First-principles data

Within r²SCAN, beta-Mn-type Mo$_{3}$Al$_{2}$C (r2SCAN-relaxed structure) is found to have a product ρλ of resistivity and mean free path (constant mean free path) of 23.9 ×10⁻¹⁶ Ω m².
B2 Co1 Ta1 in Pnma (at the r2SCAN equilibrium geometry, lattice constants ordered b < a < c) was studied in GGA-PBEsol, where its product ρλ of resistivity and mean free path (constant mean free path, along a) equals 30.5 ×10⁻¹⁶ Ω m², its product ρλ of resistivity and mean free path (constant mean free path, along b) equals 25.4 ×10⁻¹⁶ Ω m², its product ρλ of resistivity and mean free path (constant mean free path, along c) equals 25.8 ×10⁻¹⁶ Ω m² and its product ρλ of resistivity and mean free path (constant mean free path, from the conductivity's mean over directions) equals 27.1 ×10⁻¹⁶ Ω m².
Within r2SCAN with spin–orbit coupling, Ge5 Ru3 Y2 in Ibam (crystal structure from r2SCAN, cell edges c, a, b in order of increasing length) is found to have a product ρλ of resistivity and mean free path (constant mean free path, along a) of 94.0 ×10⁻¹⁶ Ω m², a product ρλ of resistivity and mean free path (constant mean free path, along b) of 234 ×10⁻¹⁶ Ω m², a product ρλ of resistivity and mean free path (constant mean free path, along c) of 55.0 ×10⁻¹⁶ Ω m² and a product ρλ of resistivity and mean free path (constant mean free path, from the conductivity's mean over directions) of 90.7 ×10⁻¹⁶ Ω m².
skutterudite LaPt$_{4}$Ge$_{12}$ (r2SCAN-relaxed structure) was studied in GGA-PBEsol, where its product ρλ of resistivity and mean free path (constant mean free path) equals 16.9 ×10⁻¹⁶ Ω m².
Within LAK, In3 Mg1 in Pm$\bar{3}$m (remark: not checked against measurements) is found to have a product ρλ of resistivity and mean free path (constant mean free path) of 9.45 ×10⁻¹⁶ Ω m².
Within GGA-PBEsol, Pd2As in P-62m (r2SCAN structure) is found to have a product ρλ of resistivity and mean free path (constant mean free path, along a) of 14.0 ×10⁻¹⁶ Ω m², a product ρλ of resistivity and mean free path (constant mean free path, along c) of 14.9 ×10⁻¹⁶ Ω m² and a product ρλ of resistivity and mean free path (constant mean free path, from the conductivity's mean over directions) of 14.3 ×10⁻¹⁶ Ω m².
Within LAK, As2 Ca1 Pd2 in I4/mmm (r2SCAN-relaxed structure) is found to have a product ρλ of resistivity and mean free path (constant mean free path, along a) of 17.3 ×10⁻¹⁶ Ω m², a product ρλ of resistivity and mean free path (constant mean free path, along c) of 10.8 ×10⁻¹⁶ Ω m² and a product ρλ of resistivity and mean free path (constant mean free path, from the conductivity's mean over directions) of 14.4 ×10⁻¹⁶ Ω m².
Within LAK, Ga1 Pt3 in I4/mcm (r2SCAN-relaxed structure) (remark: the lattice has imaginary phonons at 295 K in one or more functionals) is found to have a product ρλ of resistivity and mean free path (constant mean free path, along a) of 12.1 ×10⁻¹⁶ Ω m², a product ρλ of resistivity and mean free path (constant mean free path, along c) of 15.3 ×10⁻¹⁶ Ω m² and a product ρλ of resistivity and mean free path (constant mean free path, from the conductivity's mean over directions) of 13.0 ×10⁻¹⁶ Ω m².
antiperovskite Ni$_{3}$CdN (r2SCAN-relaxed structure) was studied in LAK, where its product ρλ of resistivity and mean free path (constant mean free path) equals 13.3 ×10⁻¹⁶ Ω m².
NiAs-type CuSn in P6$_{3}$/mmc (r2SCAN-relaxed structure) was studied in r2SCAN with spin–orbit coupling, where its product ρλ of resistivity and mean free path (constant mean free path, along a) equals 8.81 ×10⁻¹⁶ Ω m², its product ρλ of resistivity and mean free path (constant mean free path, along c) equals 10.3 ×10⁻¹⁶ Ω m² and its product ρλ of resistivity and mean free path (constant mean free path, from the conductivity's mean over directions) equals 9.26 ×10⁻¹⁶ Ω m².
Within GGA-PBEsol, cubic Laves phase LaNi$_{2}$ (r2SCAN-relaxed structure) is found to have a product ρλ of resistivity and mean free path (constant mean free path) of 15.9 ×10⁻¹⁶ Ω m².
Within LAK, Cd1 Na2 Sn1 in P6$_{3}$/mmc (r2SCAN-relaxed structure) (remark: its Fermi surface is small, so slight doping could change this greatly) is found to have a product ρλ of resistivity and mean free path (constant mean free path, along a) of 265 ×10⁻¹⁶ Ω m², a product ρλ of resistivity and mean free path (constant mean free path, along c) of 1090 ×10⁻¹⁶ Ω m² and a product ρλ of resistivity and mean free path (constant mean free path, from the conductivity's mean over directions) of 355 ×10⁻¹⁶ Ω m².
Ca1 Cu2 Si2 in I4/mmm (r2SCAN-relaxed structure) was studied in LAK, where its product ρλ of resistivity and mean free path (constant mean free path, along a) equals 14.1 ×10⁻¹⁶ Ω m², its product ρλ of resistivity and mean free path (constant mean free path, along c) equals 10.1 ×10⁻¹⁶ Ω m² and its product ρλ of resistivity and mean free path (constant mean free path, from the conductivity's mean over directions) equals 12.4 ×10⁻¹⁶ Ω m².
Within LAK, Hf2 Ni2 Sn1 in P4$_{2}$/mnm (r2SCAN-relaxed structure) is found to have a product ρλ of resistivity and mean free path (constant mean free path, along a) of 35.3 ×10⁻¹⁶ Ω m², a product ρλ of resistivity and mean free path (constant mean free path, along c) of 22.8 ×10⁻¹⁶ Ω m² and a product ρλ of resistivity and mean free path (constant mean free path, from the conductivity's mean over directions) of 29.8 ×10⁻¹⁶ Ω m².
Within r²SCAN, B4 Ir4 Y1 in P4$_{2}$/n (r2SCAN-relaxed structure) is found to have a product ρλ of resistivity and mean free path (constant mean free path, along a) of 52.7 ×10⁻¹⁶ Ω m², a product ρλ of resistivity and mean free path (constant mean free path, along c) of 16.0 ×10⁻¹⁶ Ω m² and a product ρλ of resistivity and mean free path (constant mean free path, from the conductivity's mean over directions) of 29.8 ×10⁻¹⁶ Ω m².
Al2CuMg in Cmcm was studied in r2SCAN with spin–orbit coupling (remark: not checked against measurements), where its product ρλ of resistivity and mean free path (constant mean free path, along a) equals 11.4 ×10⁻¹⁶ Ω m², its product ρλ of resistivity and mean free path (constant mean free path, along b) equals 16.2 ×10⁻¹⁶ Ω m², its product ρλ of resistivity and mean free path (constant mean free path, along c) equals 10.4 ×10⁻¹⁶ Ω m² and its product ρλ of resistivity and mean free path (constant mean free path, averaged over directions) equals 12.2 ×10⁻¹⁶ Ω m².
K6ZnBi5 in Pmmn (r2SCAN structure, axes a < c < b) was studied in r2SCAN with spin–orbit coupling (remark: without dispersion, so weakly bound layers or chains may lie too far apart; its Fermi surface is small, so slight doping could change this greatly), where its product ρλ of resistivity and mean free path (constant mean free path, along a) equals 56.4 ×10⁻¹⁶ Ω m², its product ρλ of resistivity and mean free path (constant mean free path, along b) equals 4320 ×10⁻¹⁶ Ω m², its product ρλ of resistivity and mean free path (constant mean free path, along c) equals 4880 ×10⁻¹⁶ Ω m² and its product ρλ of resistivity and mean free path (constant mean free path, from the conductivity's mean over directions) equals 165 ×10⁻¹⁶ Ω m².
LiRh3 in Imm2 (r2SCAN structure, axes a < c < b) was studied in GGA-PBEsol, where its product ρλ of resistivity and mean free path (constant mean free path, along a) equals 4.71 ×10⁻¹⁶ Ω m², its product ρλ of resistivity and mean free path (constant mean free path, along b) equals 9.49 ×10⁻¹⁶ Ω m², its product ρλ of resistivity and mean free path (constant mean free path, along c) equals 7.09 ×10⁻¹⁶ Ω m² and its product ρλ of resistivity and mean free path (constant mean free path, from the conductivity's mean over directions) equals 6.54 ×10⁻¹⁶ Ω m².
Within r2SCAN with spin–orbit coupling, B4 La1 Ru4 in P4$_{2}$/n (r2SCAN-relaxed structure) is found to have a product ρλ of resistivity and mean free path (constant mean free path, along a) of 22.2 ×10⁻¹⁶ Ω m², a product ρλ of resistivity and mean free path (constant mean free path, along c) of 14.3 ×10⁻¹⁶ Ω m² and a product ρλ of resistivity and mean free path (constant mean free path, from the conductivity's mean over directions) of 18.7 ×10⁻¹⁶ Ω m².
Within r2SCAN with spin–orbit coupling, BaIrGe3 in I4mm (r2SCAN structure) is found to have a product ρλ of resistivity and mean free path (constant mean free path, along a) of 25.6 ×10⁻¹⁶ Ω m², a product ρλ of resistivity and mean free path (constant mean free path, along c) of 15.6 ×10⁻¹⁶ Ω m² and a product ρλ of resistivity and mean free path (constant mean free path, from the conductivity's mean over directions) of 21.0 ×10⁻¹⁶ Ω m².
Mg3In in R-3m (r2SCAN structure) was studied in GGA-PBEsol, where its product ρλ of resistivity and mean free path (constant mean free path, along a) equals 12.4 ×10⁻¹⁶ Ω m², its product ρλ of resistivity and mean free path (constant mean free path, along c) equals 11.9 ×10⁻¹⁶ Ω m² and its product ρλ of resistivity and mean free path (constant mean free path, from the conductivity's mean over directions) equals 12.2 ×10⁻¹⁶ Ω m².
Within r2SCAN with spin–orbit coupling, Heusler Ni2ZrGa in Fm-3m (r2SCAN structure) (remark: the lattice has imaginary phonons at 295 K in one or more functionals) is found to have a product ρλ of resistivity and mean free path (constant mean free path) of 10.1 ×10⁻¹⁶ Ω m².
Within r²SCAN, Hf5NiSb3 in P63/mcm (r2SCAN structure) is found to have a product ρλ of resistivity and mean free path (constant mean free path, along a) of 32.5 ×10⁻¹⁶ Ω m², a product ρλ of resistivity and mean free path (constant mean free path, along c) of 9.81 ×10⁻¹⁶ Ω m² and a product ρλ of resistivity and mean free path (constant mean free path, from the conductivity's mean over directions) of 18.4 ×10⁻¹⁶ Ω m².
Ga2 Ta3 in P4/mbm (r2SCAN-relaxed structure) was studied in LAK, where its product ρλ of resistivity and mean free path (constant mean free path, along a) equals 27.5 ×10⁻¹⁶ Ω m², its product ρλ of resistivity and mean free path (constant mean free path, along c) equals 11.7 ×10⁻¹⁶ Ω m² and its product ρλ of resistivity and mean free path (constant mean free path, from the conductivity's mean over directions) equals 18.9 ×10⁻¹⁶ Ω m².
SrAlSi in P-6m2 (r2SCAN structure) was studied in r²SCAN, where its product ρλ of resistivity and mean free path (constant mean free path, along a) equals 17.1 ×10⁻¹⁶ Ω m², its product ρλ of resistivity and mean free path (constant mean free path, along c) equals 28.7 ×10⁻¹⁶ Ω m² and its product ρλ of resistivity and mean free path (constant mean free path, from the conductivity's mean over directions) equals 19.8 ×10⁻¹⁶ Ω m².
FeSi-type PdAl (r2SCAN-relaxed structure) was studied in HSE, where its product ρλ of resistivity and mean free path (constant mean free path) equals 18.2 ×10⁻¹⁶ Ω m².
FeB-type TiSi in Pnma (r2SCAN structure, axes b < c < a) was studied in LAK, where its product ρλ of resistivity and mean free path (constant mean free path, along a) equals 33.0 ×10⁻¹⁶ Ω m², its product ρλ of resistivity and mean free path (constant mean free path, along b) equals 29.9 ×10⁻¹⁶ Ω m², its product ρλ of resistivity and mean free path (constant mean free path, along c) equals 32.9 ×10⁻¹⁶ Ω m² and its product ρλ of resistivity and mean free path (constant mean free path, from the conductivity's mean over directions) equals 31.8 ×10⁻¹⁶ Ω m².
As1 La1 Ni1 O1 in P4/nmm (r2SCAN-relaxed structure) was studied in HSE, where its product ρλ of resistivity and mean free path (constant mean free path, along a) equals 12.2 ×10⁻¹⁶ Ω m², its product ρλ of resistivity and mean free path (constant mean free path, along c) equals 1570 ×10⁻¹⁶ Ω m² and its product ρλ of resistivity and mean free path (constant mean free path, from the conductivity's mean over directions) equals 18.3 ×10⁻¹⁶ Ω m².
L12 Al$_{3}$Li was studied in RPBE (remark: not checked against measurements), where its product ρλ of resistivity and mean free path (constant mean free path) equals 8.17 ×10⁻¹⁶ Ω m².
D022 vanadium trialuminide (TiAl3 prototype, Pearson symbol tI8) was studied in TASK (remark: not checked against measurements), where its product ρλ of resistivity and mean free path (constant mean free path, along a) equals 108 ×10⁻¹⁶ Ω m², its product ρλ of resistivity and mean free path (constant mean free path, along c) equals 69.7 ×10⁻¹⁶ Ω m² and its product ρλ of resistivity and mean free path (constant mean free path, averaged over directions) equals 91.3 ×10⁻¹⁶ Ω m².
Ir1 Zr1 in Cmcm was studied in TASK (remark: not checked against measurements), where its product ρλ of resistivity and mean free path (constant mean free path, along a) equals 9.53 ×10⁻¹⁶ Ω m², its product ρλ of resistivity and mean free path (constant mean free path, along b) equals 48.0 ×10⁻¹⁶ Ω m², its product ρλ of resistivity and mean free path (constant mean free path, along c) equals 20.4 ×10⁻¹⁶ Ω m² and its product ρλ of resistivity and mean free path (constant mean free path, averaged over directions) equals 17.2 ×10⁻¹⁶ Ω m².
B1 Si2 Ti6 in P$\bar{6}$2m (r2SCAN-relaxed structure) was studied in r²SCAN, where its product ρλ of resistivity and mean free path (constant mean free path, along a) equals 44.1 ×10⁻¹⁶ Ω m², its product ρλ of resistivity and mean free path (constant mean free path, along c) equals 7.98 ×10⁻¹⁶ Ω m² and its product ρλ of resistivity and mean free path (constant mean free path, from the conductivity's mean over directions) equals 17.6 ×10⁻¹⁶ Ω m².